DFT results

amorphous Si3N4 with 4.3 NH2 and 4.3 NH per nm², etch step (*N)SiF3 + HF(g) + NH3(g) → *NH + NH3(g) + SiF4(g) (HF breaking the last Si-N back bond, with NH3 as the proton's relay; once the site has reacted with 2 HF; the site also has a dative bond to *NH2), at the Si that starts bonded to F at 1.61, F at 1.61, F at 1.63, N at 1.73 and N at 2.15 Å, whose 1.73 Å bond breaks, 1.16 nm² cell by r2SCAN+rVV10 (remark: its edge-sharing tetrahedra may be unusually reactive; one patch of a glass that a learned potential made; one site of one small amorphous model; the surface is metastable, as it has a lower form) → vacuum-aligned highest occupied level of the product slab, free of gaseous products -4.83 eV, position of the slab's lowest empty electronic level after the step and loss of any gaseous product (vacuum level set to zero) -0.82 eV, outward dipole difference per cell, μ_final − μ_initial, between the surfaces after and before the step, with any gaseous product desorbed 0.05 e Å